Task: estimate the r²SCAN result for Zr3Zn2Al in Cmmm, No. 65.
Answer: optical reflectivity R at 450 nm 56 %, optical reflectivity R at 550 nm 56 %, optical reflectivity R at 633 nm 57 % and optical reflectivity R at 650 nm 58 %

Task: estimate the r²SCAN result for La2ZnAl in Pmm2, No. 25.
Answer: optical reflectivity R at 450 nm 62 %, optical reflectivity R at 550 nm 61 %, optical reflectivity R at 633 nm 62 % and optical reflectivity R at 650 nm 63 %

Task: estimate the r²SCAN result for WMo2Al8 in C2/m.
Answer: optical reflectivity R at 450 nm 51 %, optical reflectivity R at 550 nm 51 %, optical reflectivity R at 633 nm 49 % and optical reflectivity R at 650 nm 49 %

Q: What does r²SCAN give for LaMgPtAu in R3m, No. 160?
A: The optical reflectivity R at 450 nm is 36 %, the optical reflectivity R at 550 nm is 55 %, the optical reflectivity R at 633 nm is 55 % and the optical reflectivity R at 650 nm is 54 %.